Simulation summary

Nb2MoReSe8 (space group P3m1), on the lattice of Nb2MoReS8 | rVV10 | density of states within about 0.4 eV of the Fermi level: 0.572 states/eV per atom | spin polarisation near the Fermi level: 5.10 % | largest spin moment on one atom: 0.265 μB
HfSnTe4 (space group P-3m1), at 2 GPa | DFT-LDA | density of states within about 0.4 eV of the Fermi level: 0.404 states/eV per atom
SnW3Se8 (space group No. 44) | GFN1-xTB (tight binding) (remark: doubtful: it relaxed to a cell whose proportions differ from the given one's by over 8%) | density of states within about 0.4 eV of the Fermi level: 0.270 states/eV per atom
Au2InSn (space group No. 160) | DFT (PBEsol) (remark: doubtful) | density of states within about 0.4 eV of the Fermi level: 0.375 states/eV per atom
Zr2TiV6Mn3 (space group No. 71) | hybrid DFT (HSE06) | density of states within about 0.4 eV of the Fermi level: 0.658 states/eV per atom
Y2Co6Al3B (space group No. 187) | hybrid DFT (HSE06) | density of states within about 0.4 eV of the Fermi level: 0.299 states/eV per atom
ordered Cd0.5Hg0.5Se (space group No. 123), at 1 GPa | hybrid DFT (HSE06) | density of states within about 0.4 eV of the Fermi level: 0.270 states/eV per atom
Mg2Ga (space group No. 62) | DFT (PBEsol) | density of states within about 0.4 eV of the Fermi level: 0.334 states/eV per atom | energy relative to the P-62c structure: 4.17 meV/atom
TaW3Se8 (space group No. 25), +0.8% biaxial strain in the (010) plane | GFN1-xTB (tight binding) | density of states within about 0.4 eV of the Fermi level: 0.437 states/eV per atom
V3Se (space group No. 121), +4.5% uniaxial strain along [001], other dimensions held | hybrid DFT (HSE06) | density of states within about 0.4 eV of the Fermi level: 0.543 states/eV per atom
In5AlN4P2 (space group P3m1), -1% uniaxial strain along [11-20] | DFT (r2SCAN) | density of states within about 0.4 eV of the Fermi level: 0.081 states/eV per atom | energy relative to the unstrained cell: 0.580 meV/atom | uniaxial stress, positive in tension: -0.972 GPa
Cr2NiAu (space group No. 123), -1.2% uniaxial strain along [110] | hybrid DFT (HSE06) | density of states within about 0.4 eV of the Fermi level: 0.378 states/eV per atom | spin polarisation near the Fermi level: -11.23 % | largest spin moment on one atom: 3.881 μB
TaMo3Ru10Co2 (space group No. 139) | optB88-vdW | density of states within about 0.4 eV of the Fermi level: 1.012 states/eV per atom
RhSn2 (space group No. 70) | BEEF-vdW | density of states within about 0.4 eV of the Fermi level: 0.465 states/eV per atom
KV2S2O (space group P4/mmm), +1.6% biaxial strain in the (001) plane, other dimensions held | DFT (r2SCAN) | density of states within about 0.4 eV of the Fermi level: 0.314 states/eV per atom | largest spin moment on one atom: 1.769 μB | energy relative to the unstrained cell: 7.139 meV/atom | mean in-plane stress, positive in tension: 3.826 GPa
ordered In2.5Ga0.5Te4 (space group No. 82), +3% uniaxial strain along [001] | DFT (r2SCAN) | density of states within about 0.4 eV of the Fermi level: 0.301 states/eV per atom | energy relative to the unstrained cell: 2.446 meV/atom | uniaxial stress, positive in tension: 0.752 GPa